Calculated properties

C3 Nb1 Ta5 in P3m1, #156, Ta-site W (site 4 of 5), on 1 of 20 sublattice sites; hybrid DFT (HSE06); substitution energy 1.08 eV
Al2 Ga1 In1 P3 Sb1 in Pm, #6; DFT (r2SCAN); orientationally averaged effective hole mass (harmonic average) 0.232 m_e; G_Hill 40.85 GPa; E_VRH 103.1 GPa; ΔE_mix vs. Pm InGa3P3Sb and Pm InAl3P3Sb 1.744 meV per atom; Poisson's ratio (Hill) 0.262; empirical-model Hv 6.168 GPa
Ge3 Hf1 P1 Rh6 in P-6m2, #187, Ge-site Ga, on 1 of 9 sublattice sites; PET-MAD-S 1.6 (machine-learned potential); substitution energy 0.06 eV
Pt2NiZn in I4/mmm, (100) surface, 9.7 Å film; TM (remark: doubtful: it includes the strain energy of another functional's geometry); surface energy 2.33 J m⁻²
Ag2 Cu7 in R-3, #148; r²SCAN-L; density of states within about 0.2 eV of the Fermi energy 0.294 states/eV per atom
Ge1 Ni3 Te2 in P63/mmc, #194; rVV10; bulk modulus 56 GPa
Mo1 Pd1 V2 in P4/mmm, #123, (110) facet, slab thickness = 10.8 Å; HSE12s+SOC; work function Φ 4.40 eV
Ca1 Ge2 O5 in P-1, #2, O-site As (site 1 of 5), on 1 of 20 sublattice sites; DFT (PBEsol); total spin moment per cell 1 Bohr magnetons; maximum spin magnetic moment on a single atom 0.303 Bohr magnetons
Mg3ZrIr4 in P4/mmm, Pt substituting for Ir, 1 in 16; DFT (r2SCAN); density of states within about 0.4 eV of the Fermi energy 0.328 states/eV per atom
Br1 O4 Rb1 in Pnma, #62; PBEsol+D3(BJ) (remark: doubtful); orientationally averaged effective hole mass (harmonic average) 6.361 m_e
NiCu4Al5 in P4/mmm, (101) surface, 5.8 Å film; DFT (r2SCAN); surface energy 1.70 J m⁻²
Pd7 Sn8 in P2/m, #10; DFT-LDA; density of states within about 0.4 eV of the Fermi energy 0.390 states/eV per atom
Rh6 Si4 Y1 in P-6m2, #187, neutral Rh monovacancy (4-fold site), periodic cell with 33 atoms; r²SCAN+SOC; density of states within about 0.4 eV of the Fermi energy 0.352 states/eV per atom
Co1 Mn2 O6 in C2/m, #12, two-dimensional crystal, N = 2 layers; HSE06+D3(BJ) (remark: not the ground state); calculated energy gap 2.69 eV
Ti5TaRu6 in Immm, (001) surface, 13.0 Å film; DFT (PBEsol); surface energy 2.75 J m⁻²
H2 S2 Se1 Th2 in R-3m, #166, two-dimensional crystal, N = 3 layers; HSE06+D3(BJ); EA 4.24 eV
Co1 Ga1 Ti2 in P4/mmm, #123, (110) facet, slab thickness = 9.8 Å; hybrid DFT (HSE06); calculated energy gap 0.00 eV
In1 O3 Y1 in P63cm, #185, In-site Bi, on 1 of 6 sublattice sites; hybrid DFT (HSE06); unit cell dimension a 6.318 Å; unit cell dimension c 12.36 Å; mean distance between the dopant and its 5 nearest neighbours 2.251 Å; ΔV_atom/V_atom 2.162 %
B2 Ba2 Cd1 O6 in C2/m, #12, (100) facet, slab thickness = 12.7 Å; hybrid DFT (HSE06); surface energy 0.69 J m⁻²
As1 In6 N5 in Cm, #8, neutral antisite As on the N sublattice (site 2 of 3), 36-atom supercell, elemental reference states; DFT (r2SCAN); energy of formation 0.95 eV
NaFeS2O8 in C2/m, Mn substituting for Fe, 1 in 4; r²SCAN+rVV10 (remark: not the ground state); total spin moment per cell 19 Bohr magnetons; maximum spin magnetic moment on a single atom 4.088 Bohr magnetons
In2 Se4 Sn1 Y1 in P2/m, #10, Sn-site Sb, on 1 of 4 sublattice sites; hybrid DFT (HSE06) (remark: doubtful: it includes the strain energy of another functional's geometry); substitution energy 0.22 eV
TiNb2Mo3 in Cmm2, (010) surface, 4.5 Å film; DFT (r2SCAN); mean NN distance 2.566 Å; film thickness measured between the outermost atomic centers 2.395 Å; smallest interatomic separation 2.403 Å
Ag1 Cu1 I4 Mg1 in I-4, #82; GFN1-xTB (tight binding); calculated energy gap 2.60 eV